[LAK] CaP₂Zn₂ (space group P3̄m1): ρ = 3.95 g/cm^3, energy above the convex hull of competing phases = -109 meV/atom
[DFT-PBE] F₆K₃La (space group P2₁/c): enthalpy of formation = -3.30 eV per atom
[DFT (r2SCAN)] Mn₃O₁₀S₂ (space group P2₁/c): mean atomic volume = 12.0 Å³ per atom
[DFT (r2SCAN)] Hf₈Pd₁₁ (space group C2/m): computed band-gap energy = 0.00 eV